1. B2AsSb [#160], +1.5% uniaxial strain parallel to [0001]: MACE-MPA-0 (machine-learned potential) mean atomic volume 16.3 Å3/atom